Compound & Case & Theory & Cl-Si separation at the saddle point (bond formed in the reaction) [Å] & Si-F separation at the saddle point (bond formed in the reaction) [Å] & Silicon-chlorine distance in the transition-state geometry, for the bond that breaks [Å] & Fluorine-silicon distance in the transition-state geometry, for the bond that breaks [Å] & ν_imag of the transition state (lower bound) [cm-1] \\
\hline
β-phase Si₃N₄(0001) with surface densities of 6.0 nm⁻² for fluorine and 6.0 nm⁻² for NH & ligand transfer F* + SiCl3(CH3) → Cl* + SiFCl2(CH3), which hands Cl to a top Si atom (originally bonded to 3 N and 1 F), surface unit cell of 1.50 nm² & r2SCAN+rVV10 & 2.39 & 1.70 & 2.44 & 2.11 & 125 \\